t-ZrO₂ (101) slab in vacuum (P42/nmc, 6 cation layers), indexed on a 3.6 × 3.6 × 5.2 Å cell, bare, doped with 1 N for O and 1 F for O per 45 Å² cell, dopants in the middle layers by one-shot HSE06 on r2SCAN+rVV10 orbitals and geometries (remark: not checked against measurements) => N doping energy relative to HF and NH₃ as reactants and H₂O as product 1.768 eV per N